Simulation summary

When a surface Pd atom (bonded to H and 9 Pd; level with the adsorbate-free surface's top heavy atom; one of 6 alike) beside reacted SiH3(NiPr2) (split into C6H14NSi (on Pd) and 3 × H (on Pd)) on bare Pd(111) surface (0.95 nm⁻² coverage) is calculated with RPBE ΔSCF on r2SCAN+rVV10 geometries (remark: its lab check passed, but had no case like this; other products may be lower), the Pd 3d5/2 binding energy (referenced to the Fermi level, calibrated to one measured line) is 335.09 eV and the XPS chemical shift of Pd 3d5/2 from the substrate component is 0.00 eV.